{"formula": "bare Ru(0001)", "case": "reaction CoCp(CO)2 → Co(C5H5)(CO)* + CO* (CoCp(CO)2 = dicarbonyl(cyclopentadienyl)cobalt) at a full inhibitor layer of bis(dimethylamino)dimethylsilane (bound by SiMe2(NMe2)2 → SiC6H17N2* + ½ H2; 1.9 per nm²), 1.57 nm² cell", "xc": "r2SCAN+rVV10", "remark": "the inhibitors move aside, over an unknown barrier", "q_Bader of the reacting Ru atom at the transition state [e]": 0.23, "q_Bader of the reacting Co atom at the transition state [e]": 0.57, "q_Bader of the reacting C atom at the transition state [e]": 0.58}